DFT results

## amorphous form of InGaZnO4, O atom (bonded to 2 In and 1 Ga; to 2 In and 2 Ga without the defect; 2.08 Å from the defect) at an O vacancy (charge +2; the missing O was bonded to 2 In and 1 Ga; nearest metals Ga at 2.1 Å, In at 2.5 Å, In at 2.5 Å, Ga at 2.6 Å and Ga at 3.3 Å)
HSE06 on r²SCAN geometries results
remark: such values missed their lab check; a learned potential made the glass
quadrupole coupling C_Q of ¹⁷O: 5.97 MHz

## amorphous oxide of In and Zn in the atomic ratio 1:3, O atom (bonded to 4 Zn; 3.20 Å from the defect) at interstitial H (charge +1; as a hydroxyl; nearest metals Zn at 2.3 Å, In at 2.7 Å, Zn at 2.7 Å, Zn at 2.8 Å and In at 2.8 Å)
LAK on r²SCAN geometries results
remark: such values missed their lab check; a learned potential made the glass
quadrupole coupling C_Q of ¹⁷O: 1.69 MHz

## a-InGaZnO (In:Ga:Zn = 2:1:2), O atom (bonded to 1 In, 1 Ga and 2 Zn at 1.95 to 2.16 Å), defect-free quenched configuration #4
r2SCAN results
remark: such values missed their lab check; a learned potential made the glass; the sign means little, as η is near 1
quadrupole coupling C_Q of ¹⁷O: 1.67 MHz
field-gradient asymmetry η: 0.98

## a-InGaZnO (In:Ga:Zn = 3:1:2), O atom (bonded to 1 In and 3 Zn at 1.97 to 2.15 Å), defect-free quenched configuration #4
r2SCAN results
remark: such values missed their lab check; a learned potential made the glass
quadrupole coupling C_Q of ¹⁷O: 2.25 MHz
field-gradient asymmetry η: 0.35

## a-InGaZnO (In:Ga:Zn = 5:1:6), O atom (bonded to 2 In and 2 Zn at 2.01 to 2.32 Å), defect-free quenched configuration #2
LAK on r²SCAN geometries results
remark: such values missed their lab check; a learned potential made the glass
quadrupole coupling C_Q of ¹⁷O: 1.89 MHz

## a-InGaZnO (In:Ga:Zn = 2:1:3), O atom (bonded to 2 In and 2 Zn; to 3 In and 2 Zn without the defect; 3.16 Å from the defect) at an O vacancy holding one H (charge -1; as H on metal; the missing O was bonded to 1 In and 2 Zn; nearest metals Zn at 1.9 Å, Zn at 2.2 Å, In at 2.4 Å, In at 2.8 Å and Zn at 3.1 Å)
HSE06 on r²SCAN geometries results
remark: such values missed their lab check; a learned potential made the glass; it may ionize in a larger cell; metals trap two of the electrons, and in HSE06 such forms are almost never as stable as charge +1; the sign means little, as η is near 1
quadrupole coupling C_Q of ¹⁷O: -1.98 MHz

## a-InGaZnO (In:Ga:Zn = 2:1:1), O atom (neighbours Ga at 1.92 Å (which has 3 O), In at 2.15 Å (5 O), In at 2.23 Å (6 O), In at 2.39 Å (6 O); 3.2 Å from the defect) at an O vacancy (charge 0; the missing O was bonded to 1 In, 1 Ga and 1 Zn; nearest metals Ga at 1.5 Å, In at 1.9 Å, Zn at 2.5 Å, Ga at 3.4 Å and Zn at 3.5 Å)
HSE06 on r²SCAN geometries results
remark: such values missed their lab check; a learned potential made the glass
quadrupole coupling C_Q of ¹⁷O: 1.81 MHz
field-gradient asymmetry η: 0.52